Simulation summary

Formula  System  Method  Remark  Result
gas-phase formation of CoCl(CO)3 and Al(CH2CHCH2)Cl2 from Co(CH2CHCH2)(CO)3 and AlCl3 via ligand exchange  -  ωB97M-V//ωB97X-D3(BJ)  not checked against measurements  ΔH of reaction at 298 K 51.4 kJ/mol; Gibbs free energy change for the reaction at 100 °C and 1 bar 28.7 kJ/mol; Gibbs free energy change for the reaction at 200 °C and 1 bar 23.1 kJ/mol; Gibbs free energy change for the reaction at 300 °C and 1 bar 17.6 kJ/mol; Gibbs free energy change for the reaction at 400 °C and 1 bar 12.0 kJ/mol
[Hg(C3H3O4)(OH)(H2O)2](aq)  distorted seesaw, singlet, ligand bound by 1 carboxyl O, protonated at carboxyl O; ligand, in any protonation state: malonate  ωB97M-V/SMD//B3LYP-D4 with no outer waters  -  WBI(Hg–O_carboxyl) 0.32; Hg-OH bond order (Wiberg) 0.47
amorphous oxide of In and Zn in the atomic ratio 1:1  O atom (bonded to 3 In and 1 Zn; to 2 In and 2 Zn without the defect; 2.53 Å from the defect) at interstitial H (charge -1; as H on metal; nearest metals Zn at 1.6 Å, In at 1.9 Å, Zn at 2.4 Å, Zn at 2.7 Å and In at 2.8 Å)  HSE06 on r²SCAN geometries  such values missed their lab check; a learned potential made the glass; usually not the lowest form at this charge  ¹⁷O quadrupole coupling constant (C_Q) -3.10 MHz
first transition state in the aqueous cleavage of the Si-N bond of SiCl(OH)2-NHSiH3 (a cluster model of nitride with leftover Cl) by HF with H3O⁺  3 further explicit waters, etchant at 1 mol/L, its parts already together, associative path; at this point: Si-F forms  B3LYP-D4/C-PCM  -  internuclear distance of the scissile Si–N bond to the leaving group 1.854 Å; imag. freq. (abs. value) 150 cm^-1; length of the forming Si–F bond 2.480 Å; forming bond–leaving group bond angle 174 °